DFT results

According to GGA-PBEsol, Cu₂HgSiSeTe₃ [Cm] (uniaxial strain ε = -2.4% along [100]) has a lowest zone-center optical phonon frequency (negative if imaginary) of 34.48 cm^-1.